DFT results

When a two-dimensional (2D) nanosheet of GaTe (lattice fixed to that of GaSe) is calculated with HSE06@PBE, the ionization potential (IP) is 4.63 eV.
When a two-dimensional (2D) nanosheet of ordered In0.5Ga0.5Se is calculated with PBE0@PBE, the ionization potential (IP) is 6.66 eV.
We ran DFT (r2SCAN) on a two-dimensional (2D) nanosheet of ZrSn3S8 (in-plane uniaxial ε = +1.5%, ⊥ shortest lattice translation) and found that its ionization potential (IP) is 6.93 eV.
We ran PBE0@PBE on a sheet of InTe (on the lattice of InSe) and found that its ionization potential (IP) is 5.76 eV.
When a two-dimensional (2D) nanosheet of BiSbSe2Te is calculated with DFT (r2SCAN), the ionization potential (IP) is 5.83 eV.
We ran DFT (r2SCAN) on a sheet of SnO (-1.2% biaxial strain in its plane) and found that its ionization potential (IP) is 5.85 eV.
We ran DFT-PBE on a two-dimensional (2D) nanosheet of ordered Sn0.25Ge0.75S0.5Se0.5 (remark: doubtful) and found that its ionization potential (IP) is 4.76 eV.
We ran PBE+D3 on a two-dimensional (2D) nanosheet of Sb2Te3 and found that its ionization potential (IP) is 4.86 eV.
We ran PBE+D4 on a two-dimensional (2D) nanosheet of Tl3Ga3S2Se4 and found that its ionization potential (IP) is 5.79 eV.
We ran DFT-PBEsol on a two-dimensional (2D) nanosheet of MnBi2S4 (biaxially strained in plane by +0.5%) and found that its ionization potential (IP) is 5.54 eV.
When a two-dimensional (2D) nanosheet of Bi2Sb4Se6Te3 is calculated with DFT-PBE, the ionization potential (IP) is 5.58 eV.
We ran HSE06@PBE on a sheet of CaH2O2 and found that its ionization potential (IP) is 6.36 eV.
When a two-dimensional (2D) nanosheet of ordered Bi2Se0.5Te2.5 (in-plane uniaxial ε = +2.4%, ⊥ shortest lattice translation) is calculated with DFT-PBE, the ionization potential (IP) is 5.35 eV.
When a two-dimensional (2D) nanosheet of InGaSe3 (uniaxial strain of +2% in the sheet plane, transverse to the shortest primitive vector, no Poisson relaxation) is calculated with DFT (LDA) (remark: doubtful), the ionization potential (IP) is 6.39 eV.
When a two-dimensional (2D) nanosheet of ordered WSe1.5Te0.5 (biaxially strained in plane by -2%) is calculated with r2SCAN+rVV10 (remark: doubtful), the ionization potential (IP) is 5.35 eV.
When a two-dimensional (2D) nanosheet of ordered SnS0.75Se0.25 (biaxially strained in plane by +2.25%) is calculated with HSE06@PBE (remark: doubtful), the ionization potential (IP) is 4.73 eV.
When a two-dimensional (2D) nanosheet of ordered Bi2S1.5Se1.5 is calculated with PBEsol+D3, the ionization potential (IP) is 6.33 eV.
When a two-dimensional (2D) nanosheet of HfSSe is calculated with DFT-PBE, the ionization potential (IP) is 5.85 eV.
We ran LAK on a two-dimensional (2D) nanosheet of Bi3SbS6 (remark: doubtful) and found that its ionization potential (IP) is 6.42 eV.
When a two-dimensional (2D) nanosheet of PdTe2 is calculated with optB88-vdW, the ionization potential (IP) is 5.27 eV.
When a two-dimensional (2D) nanosheet of SnS2 is calculated with DFT-PBE, the ionization potential (IP) is 6.82 eV.
We ran WC on a sheet of Hf4ZrS10 (+3% uniaxial strain in its plane, at right angles to a shortest lattice vector) and found that its ionization potential (IP) is 6.27 eV.
When a sheet of WMoO6 (+3% biaxial strain in its plane) is calculated with DFT (r2SCAN) (remark: doubtful), the ionization potential (IP) is 9.30 eV.
We ran HSE03 on a sheet of HfTiS2Se2 (+1.6% biaxial strain in its plane) and found that its ionization potential (IP) is 6.20 eV.
When a two-dimensional (2D) nanosheet of PbBr2 is calculated with revPBE, the ionization potential (IP) is 6.87 eV.
When a two-dimensional (2D) nanosheet of ordered W0.5Mo0.5Se2 (lattice fixed to that of WMoS4) is calculated with HSE06@PBE, the ionization potential (IP) is 5.21 eV.
We ran HSE06@PBE on a two-dimensional (2D) nanosheet of WSe2 (lattice fixed to that of WS2) and found that its ionization potential (IP) is 5.14 eV.
When a two-dimensional (2D) nanosheet of GaN is calculated with hybrid DFT (HSE06), the ionization potential (IP) is 6.09 eV.
We ran HSE06@PBE on a two-dimensional (2D) nanosheet of SnSe2 (biaxially strained in plane by -1.2%) and found that its ionization potential (IP) is 6.39 eV.
When a two-dimensional (2D) nanosheet of SnHfS4 is calculated with DFT-PBE, the ionization potential (IP) is 6.52 eV.
We ran DFT-PBE on a two-dimensional (2D) nanosheet of W2MoS4Se2 (remark: doubtful) and found that its ionization potential (IP) is 5.81 eV.
When a two-dimensional (2D) nanosheet of ordered GeTe0.5Se0.5 (uniaxial strain of +2% parallel to the shortest primitive vector) is calculated with DFT-PBE, the ionization potential (IP) is 4.52 eV.